Relaxed structures from a DFT study of Ti on Ge's site at the 30° Shockley partial in Ge (Fd-3m)

They can include metastable forms and reference structures, such as a clean host or a free molecule. Learned potentials proposed many of the starting structures, and made any amorphous part.

The defect in the perfect supercell (Ge575Ti, charge -1, net moment 1 μB), relaxed in r2SCAN:
576
Lattice="20.8635 -19.6703 0 20.8635 19.6703 0 0 0 16.0607" pbc="T T T"
Ge 20.861 -17.211 -0.001
Ge 23.179 -16.39 0
Ge 16.228 -13.934 0
Ge 23.183 -13.931 0
Ge 18.545 -13.112 0
Ge 25.501 -13.109 0.001
Ge 11.59 -10.654 0
Ge 18.548 -10.653 0
Ge 25.497 -10.649 0.003
Ge 13.909 -9.834 0
Ge 20.865 -9.832 0
Ge 27.81 -9.81 0.022
Ge 13.91 -7.376 0
Ge 20.869 -7.374 0
Ge 9.27 -6.556 0
Ge 16.229 -6.556 0
Ge 23.187 -6.553 0
Ge 9.271 -4.097 0
Ge 16.23 -4.098 0
Ge 23.19 -4.094 0
Ge 30.179 -4.08 0
Ge 4.63 -3.278 0.001
Ge 11.59 -3.279 0
Ge 18.548 -3.279 0
Ge 25.509 -3.277 -0.001
Ge 4.632 -0.819 0
Ge 11.591 -0.82 0
Ge 18.549 -0.82 0
Ge 25.508 -0.818 0
Ge 6.951 -0.001 0
Ge 13.91 -0.002 0
Ge 20.867 0.001 0
Ge 27.827 -0.001 -0.002
Ge 41.718 0 0
Ge 6.953 2.458 0
Ge 13.911 2.455 0
Ge 20.866 2.46 0
Ge 27.822 2.458 0
Ge 34.772 2.454 0.001
Ge 9.272 3.275 0
Ge 23.184 3.28 0
Ge 30.14 3.279 0
Ge 37.088 3.279 -0.001
Ge 9.274 5.734 0.004
Ge 23.182 5.739 0
Ge 30.136 5.737 0.001
Ge 18.547 6.563 -0.002
Ge 25.5 6.559 0
Ge 32.455 6.558 0
Ge 25.497 9.018 0
Ge 20.858 9.842 -0.001
Ge 27.816 9.838 0
Ge 27.814 12.296 0
Ge 23.172 13.116 0
Ge 23.175 15.575 0
Ge 13.973 9.851 0.073
Ge 19.701 -16.391 2.007
Ge 19.705 -13.932 2.007
Ge 26.661 -13.93 2.008
Ge 15.068 -13.112 2.007
Ge 22.023 -13.111 2.008
Ge 15.069 -10.654 2.008
Ge 22.024 -10.652 2.009
Ge 28.991 -10.648 2.008
Ge 10.431 -9.834 2.008
Ge 17.387 -9.834 2.008
Ge 24.34 -9.828 2.011
Ge 31.305 -9.804 1.992
Ge 10.43 -7.375 2.008
Ge 17.389 -7.376 2.008
Ge 24.354 -7.369 2.005
Ge 31.311 -7.342 1.984
Ge 12.749 -6.556 2.008
Ge 19.708 -6.556 2.007
Ge 26.676 -6.551 2.001
Ge 33.636 -6.538 1.952
Ge 5.791 -4.096 2.008
Ge 12.75 -4.098 2.008
Ge 19.71 -4.098 2.007
Ge 26.674 -4.091 2.006
Ge 33.591 -4.077 1.978
Ge 8.11 -3.278 2.008
Ge 15.069 -3.279 2.008
Ge 22.028 -3.277 2.007
Ge 28.994 -3.276 1.997
Ge 35.92 -3.283 1.994
Ge 1.153 -0.819 2.007
Ge 8.111 -0.82 2.008
Ge 15.07 -0.821 2.008
Ge 22.028 -0.818 2.007
Ge 28.985 -0.818 2.009
Ge 35.925 -0.824 2.001
Ge 3.472 0.001 2.008
Ge 10.43 -0.001 2.008
Ge 17.388 0 2.007
Ge 24.346 0.001 2.007
Ge 31.304 -0.001 1.999
Ge 38.242 -0.001 2.005
Ge 3.476 2.46 2.007
Ge 10.431 2.457 2.009
Ge 17.389 2.459 2.007
Ge 24.344 2.46 2.008
Ge 31.296 2.457 2.009
Ge 38.247 2.458 2.007
Ge 5.794 3.281 2.008
Ge 12.75 3.274 2.008
Ge 19.706 3.281 2.007
Ge 26.663 3.28 2.007
Ge 33.614 3.279 2.006
Ge 12.749 5.731 2.01
Ge 19.704 5.74 2.006
Ge 26.659 5.739 2.008
Ge 33.613 5.737 2.008
Ge 15.07 6.535 2.008
Ge 8.115 6.563 2.008
Ge 22.022 6.561 2.007
Ge 28.978 6.559 2.008
Ge 22.018 9.02 2.006
Ge 28.975 9.018 2.008
Ge 24.337 9.839 2.007
Ge 17.392 9.855 2.004
Ge 17.354 12.315 1.988
Ge 24.334 12.297 2.007
Ge 19.683 13.117 2.001
Ge 26.653 13.116 2.008
Ge 19.691 15.577 2.002
Ge 22.012 16.392 2.007
Ge 15.09 8.989 2.072
Ge 20.861 -17.211 4.015
Ge 23.179 -16.39 4.015
Ge 16.227 -13.933 4.015
Ge 23.183 -13.931 4.015
Ge 18.545 -13.112 4.015
Ge 25.501 -13.109 4.015
Ge 11.59 -10.654 4.016
Ge 18.547 -10.654 4.016
Ge 25.507 -10.65 4.014
Ge 13.909 -9.834 4.015
Ge 20.865 -9.833 4.016
Ge 27.825 -9.826 4.014
Ge 13.91 -7.376 4.015
Ge 20.871 -7.374 4.014
Ge 27.831 -7.367 4.013
Ge 9.269 -6.556 4.016
Ge 16.229 -6.556 4.015
Ge 23.19 -6.554 4.014
Ge 30.15 -6.552 4.005
Ge 9.271 -4.097 4.015
Ge 16.23 -4.098 4.015
Ge 23.189 -4.095 4.015
Ge 30.142 -4.091 4.013
Ge 37.078 -4.088 4.008
Ge 4.63 -3.277 4.015
Ge 11.589 -3.279 4.015
Ge 18.549 -3.28 4.014
Ge 25.508 -3.277 4.013
Ge 32.461 -3.276 4.006
Ge 4.633 -0.818 4.015
Ge 11.591 -0.82 4.015
Ge 18.55 -0.822 4.013
Ge 25.506 -0.818 4.015
Ge 32.452 -0.818 4.014
Ge 39.403 -0.818 4.014
Ge 6.951 0.001 4.015
Ge 13.909 -0.002 4.016
Ge 20.867 0.001 4.015
Ge 27.824 0.001 4.015
Ge 34.772 -0.002 4.012
Ge 41.721 0.001 4.015
Ge 6.954 2.46 4.015
Ge 13.911 2.456 4.016
Ge 20.866 2.46 4.015
Ge 27.821 2.46 4.016
Ge 34.771 2.457 4.015
Ge 9.272 3.281 4.015
Ge 16.23 3.273 4.017
Ge 23.184 3.28 4.015
Ge 30.138 3.282 4.015
Ge 37.089 3.278 4.015
Ge 9.274 5.74 4.015
Ge 16.231 5.731 4.021
Ge 23.182 5.739 4.015
Ge 30.135 5.739 4.017
Ge 11.59 6.564 4.014
Ge 18.546 6.562 4.014
Ge 25.5 6.56 4.015
Ge 32.454 6.558 4.016
Ge 11.585 9.024 4.006
Ge 18.541 9.022 4.015
Ge 25.497 9.018 4.015
Ge 20.86 9.842 4.014
Ge 27.815 9.838 4.015
Ge 13.895 9.862 4.032
Ge 13.899 12.322 3.992
Ge 20.849 12.301 4.011
Ge 27.813 12.296 4.016
Ge 16.221 13.123 4.015
Ge 23.171 13.117 4.014
Ge 23.174 15.575 4.014
Ge 18.536 16.393 4.014
Ge 19.702 -16.391 6.023
Ge 19.705 -13.932 6.023
Ge 26.66 -13.93 6.022
Ge 15.068 -13.113 6.023
Ge 22.023 -13.111 6.023
Ge 15.069 -10.654 6.023
Ge 22.028 -10.652 6.023
Ge 28.979 -10.648 6.024
Ge 10.43 -9.833 6.023
Ge 17.387 -9.834 6.023
Ge 24.346 -9.83 6.022
Ge 31.294 -9.824 6.02
Ge 10.43 -7.375 6.023
Ge 17.391 -7.376 6.023
Ge 24.35 -7.372 6.023
Ge 31.297 -7.364 6.023
Ge 12.749 -6.557 6.023
Ge 19.71 -6.556 6.023
Ge 26.669 -6.553 6.023
Ge 33.617 -6.55 6.025
Ge 5.791 -4.096 6.023
Ge 12.75 -4.098 6.022
Ge 19.71 -4.098 6.022
Ge 26.667 -4.093 6.024
Ge 33.607 -4.09 6.026
Ge 8.11 -3.277 6.023
Ge 15.069 -3.28 6.022
Ge 22.028 -3.278 6.023
Ge 28.986 -3.278 6.024
Ge 35.928 -3.278 6.025
Ge 1.154 -0.818 6.023
Ge 8.112 -0.819 6.023
Ge 15.071 -0.823 6.022
Ge 22.028 -0.819 6.023
Ge 28.981 -0.819 6.024
Ge 35.926 -0.819 6.024
Ge 3.473 0.001 6.023
Ge 10.43 0.001 6.022
Ge 17.39 -0.007 6.021
Ge 24.346 0.001 6.023
Ge 31.3 0.001 6.025
Ge 38.245 -0.001 6.024
Ge 3.476 2.46 6.023
Ge 10.432 2.46 6.022
Ge 17.392 2.45 6.02
Ge 24.344 2.46 6.023
Ge 31.295 2.46 6.024
Ge 38.247 2.458 6.023
Ge 5.794 3.281 6.023
Ge 12.75 3.281 6.021
Ge 19.707 3.281 6.022
Ge 26.662 3.28 6.024
Ge 33.614 3.278 6.024
Ge 12.749 5.741 6.021
Ge 19.705 5.741 6.022
Ge 26.659 5.739 6.023
Ge 33.613 5.737 6.023
Ge 8.114 6.563 6.022
Ge 15.066 6.564 6.021
Ge 22.023 6.561 6.022
Ge 28.977 6.561 6.024
Ge 15.065 9.025 6.026
Ge 22.018 9.02 6.023
Ge 28.974 9.019 6.023
Ge 17.383 9.847 6.023
Ge 24.337 9.839 6.023
Ge 17.376 12.305 6.026
Ge 24.331 12.298 6.023
Ge 19.696 13.119 6.024
Ge 26.652 13.116 6.023
Ge 19.695 15.578 6.024
Ge 22.015 16.393 6.023
Ge 20.861 -17.211 8.031
Ge 23.179 -16.39 8.03
Ge 16.227 -13.933 8.031
Ge 23.183 -13.931 8.03
Ge 18.545 -13.112 8.031
Ge 25.501 -13.109 8.03
Ge 11.59 -10.654 8.031
Ge 18.548 -10.654 8.03
Ge 25.506 -10.65 8.031
Ge 13.909 -9.834 8.031
Ge 20.866 -9.833 8.03
Ge 27.823 -9.826 8.032
Ge 13.91 -7.376 8.03
Ge 20.871 -7.374 8.031
Ge 27.83 -7.367 8.033
Ge 9.269 -6.556 8.03
Ge 16.229 -6.557 8.03
Ge 23.19 -6.554 8.033
Ge 30.149 -6.551 8.041
Ge 9.271 -4.097 8.03
Ge 16.23 -4.099 8.03
Ge 23.19 -4.095 8.031
Ge 30.142 -4.091 8.035
Ge 37.078 -4.09 8.041
Ge 4.63 -3.277 8.031
Ge 11.589 -3.279 8.03
Ge 18.549 -3.28 8.03
Ge 25.509 -3.278 8.034
Ge 32.463 -3.279 8.046
Ge 4.633 -0.818 8.031
Ge 11.591 -0.821 8.029
Ge 18.55 -0.822 8.03
Ge 25.506 -0.819 8.032
Ge 32.452 -0.82 8.035
Ge 39.402 -0.819 8.034
Ge 6.951 0.001 8.03
Ge 13.909 -0.003 8.028
Ge 20.867 0.001 8.03
Ge 27.825 -0.001 8.034
Ge 34.772 -0.002 8.036
Ge 41.721 0 8.031
Ge 6.954 2.46 8.03
Ge 13.911 2.455 8.026
Ge 20.866 2.46 8.03
Ge 27.821 2.459 8.031
Ge 34.771 2.457 8.032
Ge 9.271 3.281 8.029
Ge 16.231 3.271 8.023
Ge 23.184 3.28 8.03
Ge 30.139 3.28 8.033
Ge 37.089 3.278 8.032
Ge 9.274 5.74 8.029
Ge 16.233 5.728 8.019
Ge 23.182 5.74 8.03
Ge 30.135 5.739 8.03
Ge 11.59 6.564 8.028
Ge 18.546 6.562 8.029
Ge 25.5 6.56 8.031
Ge 32.454 6.558 8.031
Ge 11.588 9.024 8.031
Ge 18.541 9.022 8.031
Ge 25.496 9.019 8.031
Ge 20.86 9.842 8.031
Ge 27.815 9.838 8.031
Ge 13.9 9.856 8.026
Ge 20.849 12.301 8.037
Ge 27.813 12.297 8.03
Ge 16.219 13.121 8.037
Ge 23.171 13.117 8.033
Ge 23.174 15.575 8.032
Ge 18.536 16.392 8.034
Ge 13.898 12.316 8.058
Ge 19.701 -16.391 10.039
Ge 19.705 -13.932 10.038
Ge 26.661 -13.931 10.037
Ge 15.068 -13.113 10.039
Ge 22.023 -13.111 10.038
Ge 15.069 -10.655 10.038
Ge 22.025 -10.652 10.038
Ge 28.989 -10.648 10.037
Ge 10.43 -9.834 10.038
Ge 17.388 -9.834 10.038
Ge 24.342 -9.829 10.037
Ge 31.301 -9.805 10.039
Ge 10.43 -7.375 10.038
Ge 17.39 -7.376 10.038
Ge 24.355 -7.37 10.041
Ge 12.749 -6.556 10.038
Ge 19.708 -6.556 10.038
Ge 26.677 -6.553 10.047
Ge 5.791 -4.096 10.038
Ge 12.75 -4.098 10.037
Ge 19.71 -4.098 10.038
Ge 26.674 -4.093 10.042
Ge 8.11 -3.278 10.038
Ge 15.069 -3.28 10.037
Ge 22.028 -3.277 10.039
Ge 1.153 -0.819 10.04
Ge 8.111 -0.82 10.037
Ge 15.07 -0.822 10.036
Ge 22.028 -0.818 10.038
Ge 28.986 -0.822 10.041
Ge 35.925 -0.826 10.046
Ge 3.472 0.001 10.038
Ge 10.43 -0.002 10.037
Ge 17.389 -0.002 10.036
Ge 24.346 0.001 10.039
Ge 38.242 -0.002 10.042
Ge 3.476 2.46 10.038
Ge 10.431 2.456 10.035
Ge 17.389 2.456 10.034
Ge 24.344 2.46 10.038
Ge 31.296 2.455 10.039
Ge 38.247 2.457 10.04
Ge 5.794 3.28 10.037
Ge 12.749 3.272 10.034
Ge 19.706 3.28 10.037
Ge 26.662 3.28 10.039
Ge 33.613 3.278 10.041
Ge 12.752 5.729 10.029
Ge 19.704 5.74 10.037
Ge 26.659 5.739 10.038
Ge 33.613 5.736 10.038
Ge 15.073 6.532 10.028
Ge 8.114 6.564 10.035
Ge 22.022 6.561 10.038
Ge 28.977 6.559 10.039
Ge 15.086 8.984 9.995
Ge 22.018 9.02 10.039
Ge 28.975 9.017 10.038
Ge 24.337 9.839 10.038
Ge 17.387 9.851 10.04
Ge 24.334 12.297 10.039
Ge 19.682 13.117 10.045
Ge 26.653 13.116 10.038
Ge 19.691 15.576 10.046
Ge 22.012 16.392 10.04
Ge 31.309 -7.344 10.06
Ge 33.637 -6.551 10.102
Ge 33.593 -4.088 10.074
Ge 28.996 -3.281 10.054
Ge 35.919 -3.286 10.056
Ge 31.305 -0.005 10.051
Ge 17.353 12.312 10.062
Ge 20.861 -17.211 12.046
Ge 23.179 -16.39 12.045
Ge 16.228 -13.934 12.046
Ge 23.182 -13.931 12.045
Ge 18.545 -13.112 12.046
Ge 25.501 -13.109 12.044
Ge 11.59 -10.654 12.046
Ge 18.547 -10.654 12.046
Ge 25.501 -10.649 12.045
Ge 13.909 -9.834 12.046
Ge 20.865 -9.832 12.046
Ge 27.815 -9.814 12.031
Ge 13.91 -7.376 12.045
Ge 20.869 -7.374 12.046
Ge 9.27 -6.556 12.046
Ge 16.229 -6.556 12.045
Ge 23.188 -6.553 12.046
Ge 9.271 -4.098 12.045
Ge 16.23 -4.098 12.045
Ge 23.19 -4.094 12.046
Ge 4.63 -3.277 12.046
Ge 11.589 -3.279 12.045
Ge 18.548 -3.279 12.045
Ge 25.509 -3.277 12.048
Ge 4.633 -0.819 12.046
Ge 11.591 -0.821 12.044
Ge 18.549 -0.82 12.044
Ge 25.508 -0.818 12.046
Ge 6.952 0 12.045
Ge 13.91 -0.004 12.044
Ge 20.867 0.001 12.045
Ge 27.827 -0.001 12.049
Ge 41.719 0 12.046
Ge 6.953 2.459 12.045
Ge 13.912 2.454 12.041
Ge 20.866 2.46 12.045
Ge 27.822 2.458 12.046
Ge 34.772 2.452 12.046
Ge 9.273 3.277 12.044
Ge 16.23 3.273 12.043
Ge 23.184 3.28 12.046
Ge 30.14 3.279 12.047
Ge 37.088 3.278 12.047
Ge 9.277 5.737 12.039
Ge 16.233 5.731 12.041
Ge 23.181 5.739 12.045
Ge 30.136 5.737 12.046
Ge 11.602 6.544 12.043
Ge 18.546 6.563 12.045
Ge 25.5 6.559 12.046
Ge 32.455 6.558 12.046
Ge 11.587 9 12.037
Ge 18.539 9.022 12.049
Ge 25.497 9.018 12.046
Ge 20.858 9.842 12.046
Ge 27.815 9.838 12.046
Ge 13.956 9.893 11.971
Ge 20.851 12.301 12.049
Ge 27.814 12.296 12.046
Ge 23.172 13.116 12.046
Ge 23.175 15.575 12.047
Ge 27.852 -7.354 12.058
Ge 30.182 -6.555 12.102
Ge 30.181 -4.09 12.052
Ge 37.065 -4.09 12.081
Ge 32.458 -0.851 12.053
Ge 39.401 -0.82 12.05
Ge 34.767 -0.005 12.056
Ge 16.155 13.116 12.059
Ge 18.522 16.391 12.05
Ge 32.518 -3.311 12.155
Ge 13.781 12.449 12.261
Ge 31.191 -9.845 14.037
Ge 12.755 5.722 14.048
Ge 15.066 6.548 14.045
Ge 19.701 -16.39 14.053
Ge 19.706 -13.931 14.053
Ge 26.651 -13.94 14.053
Ge 15.068 -13.113 14.053
Ge 22.024 -13.11 14.053
Ge 15.069 -10.655 14.053
Ge 22.026 -10.652 14.053
Ge 28.897 -10.684 14.061
Ge 10.431 -9.834 14.053
Ge 17.387 -9.834 14.053
Ge 24.343 -9.827 14.054
Ge 10.43 -7.375 14.053
Ge 17.389 -7.375 14.053
Ge 24.349 -7.369 14.054
Ge 31.527 -7.252 14.064
Ge 12.749 -6.556 14.053
Ge 19.708 -6.555 14.053
Ge 26.666 -6.548 14.054
Ge 33.619 -4.5 14.06
Ge 5.791 -4.096 14.053
Ge 12.75 -4.098 14.053
Ge 19.709 -4.097 14.053
Ge 26.677 -4.089 14.054
Ge 8.11 -3.278 14.053
Ge 15.069 -3.279 14.053
Ge 22.028 -3.277 14.053
Ge 28.999 -3.283 14.054
Ge 35.812 -3.306 14.054
Ge 1.153 -0.82 14.053
Ge 8.111 -0.82 14.053
Ge 15.07 -0.821 14.052
Ge 22.028 -0.818 14.053
Ge 28.989 -0.823 14.054
Ge 35.925 -0.848 14.054
Ge 3.47 -0.002 14.053
Ge 10.43 -0.002 14.052
Ge 17.389 -0.002 14.053
Ge 24.347 0.001 14.053
Ge 31.308 -0.003 14.054
Ge 38.234 -0.003 14.054
Ge 3.472 2.456 14.053
Ge 10.431 2.456 14.052
Ge 17.39 2.456 14.052
Ge 24.344 2.46 14.053
Ge 31.296 2.454 14.054
Ge 38.248 2.456 14.054
Ge 5.79 3.273 14.053
Ge 12.752 3.267 14.05
Ge 19.706 3.28 14.053
Ge 26.663 3.28 14.054
Ge 33.614 3.277 14.054
Ge 19.705 5.739 14.052
Ge 26.659 5.738 14.053
Ge 33.614 5.735 14.054
Ge 8.111 6.532 14.052
Ge 22.022 6.561 14.053
Ge 28.977 6.559 14.054
Ge 15.08 9.005 14.05
Ge 22.018 9.02 14.053
Ge 28.975 9.017 14.054
Ge 24.337 9.839 14.054
Ge 17.384 9.865 14.051
Ti 12.717 10.918 14.091
Ge 17.357 12.324 14.054
Ge 24.334 12.297 14.054
Ge 19.684 13.119 14.054
Ge 26.653 13.115 14.053
Ge 19.693 15.578 14.054
Ge 22.012 16.392 14.054
Ge 13.776 12.445 15.857
Ge 30.178 -6.542 16.012
Ge 37.064 -4.089 16.028
Ge 32.517 -3.302 15.958
Ge 27.851 -7.351 16.051
Ge 32.457 -0.845 16.059
Ge 39.401 -0.821 16.057
Ge 34.767 -0.003 16.053
Ge 16.229 3.277 16.058
Ge 16.232 5.737 16.055
Ge 11.598 6.54 16.053
Ge 11.594 8.996 16.051
Ge 18.538 9.022 16.054
Ge 20.851 12.301 16.058
Ge 16.154 13.116 16.05
Ge 18.522 16.39 16.058
